Calculated properties

## parallel bilayer of BN midway between Ab Bc and Ab Ca stacking, stacking notation starts at the bottom, capitals mark anions
rev-vdW-DF2 in Quantum ESPRESSO on VASP's geometries results
remark: not checked against measurements; sensitive to the choice of valence shells
energy relative to Ab Bc stacking: 4.16 meV per unit cell